{"formula": "amorphous Ga2O3", "case": "Ga atom (bonded to 4 O; 2.76 Å from the defect) at an O vacancy holding two H (charge +2; as one H on metal and a hydroxyl; the missing O was bonded to 3 Ga; nearest metals Ga at 1.8 Å, Ga at 1.9 Å, Ga at 2.2 Å, Ga at 2.8 Å and Ga at 2.9 Å)", "xc": "LAK on r2SCAN geometries", "remark": "such values missed their lab check; a learned potential made the glass; the sign means little, as η is near 1", "⁷¹Ga NMR quadrupolar coupling parameter C_Q [MHz]": 22.5}